DFT results

Mo₂O₁₁Se₂Sr [P-1] by r²SCAN+rVV10 => elastic constant (C45) 5.2 GPa, elastic constant (C46) -2.3 GPa, elastic constant (C56) 1.5 GPa